DFT results

At the r²SCAN level, a (001) film of Ca3Mg2In2 (about 10 Å thick (on the ordered crystal's own axes), with Ba for the outermost Ca) shows an electronic density of states near the Fermi level (within about 0.2 eV) of 0.642 states/eV per atom.
At the HSE06 level, Al5NbTi2 (space group No. 139) shows an electronic density of states near the Fermi level (within about 0.2 eV) of 0.428 states/eV per atom.
At the HSE06 level, the (001) surface of LiYF4 (space group I41/a) (10.7 Å film) shows an E_vac − E_VBM of 10.32 eV.
According to HSE06, the neutral V_Li defect in PbLi2K2O4 (space group No. 12) (27-atom cell, μi = μi(pure element)) (remark: doubtful: it includes the strain energy of another functional's geometry) has an energy of formation of 4.32 eV.